{"compound": "β-Si3N4(0001) with 6.0 Si-H and 6.0 NH per nm²", "system": "etch step (*N)2(*NH)SiH + HF(g) + HF(g) → (*N)2(*NH)SiF + HF(g) + H2(g) (HF replacing H, with a second HF as the proton's relay), 1.50 nm² cell", "method": "transition-state theory on HSE06-D3(BJ)//r2SCAN+rVV10", "remark": "r2SCAN+rVV10 missed its lab check on barriers", "log10(k/s⁻¹) for barrier crossing from the adsorbed state at 25 °C": -16.8, "log10(k/s⁻¹) for barrier crossing from the adsorbed state at 250 °C": -4.5, "log10(k/s⁻¹) for barrier crossing from the adsorbed state at 600 °C": 2.1}
{"compound": "(0001)-oriented α-Al2O3 with a hydroxylated surface (15.3 bridging OH sites/nm²)", "system": "band of the Al-O stretch of OH bonded to two Al and Hf (the higher in wavenumber of 2 such; one mode per cell) at the reacting site before the step O-H* + (O)2HfCl2* → (O)3HfCl* + HCl (earlier: HfCl4 binds at O-H and loses Cl as HCl, then the grafted group loses Cl as HCl to another O-H), cell area 1.4 nm²", "method": "rev-vdW-DF2", "average length of the stretching bonds [Å]": 1.828}
{"compound": "interstitial Rh in amorphous HfAl2O5", "system": "defect charge 0, ensemble average over cells", "method": "DFT (r2SCAN)", "remark": "a learned potential made the glass", "Bader atomic charge of Rh at the TS of the hop [e]": 0.07, "total spin magnetic moment at the top of the migration barrier [Bohr magnetons]": 1, "first-neighbor distance of Rh at the saddle point for migration [Å]": 2.09, "distortion energy of the amorphous matrix at the saddle point for migration [eV]": 2.37}
{"compound": "dissociation of adsorbed Si2H6 into 2 SiH3* on the Si-terminated (111) surface of C54-TiSi2 precovered with 1.7 C6H6 nm⁻²", "system": "surface cell area 1.82 nm²", "method": "harmonic transition-state theory on RPBE//rev-vdW-DF2", "remark": "the saddle is mainly another motion than the bond's breaking; further bonds break past the saddle", "log10 kb (s⁻¹ per site, unit coverages) at 300 °C": 8.5, "log10 of the probability of reaction per impinging gas molecule at 300 °C, provided the layer does not block it": -8.7}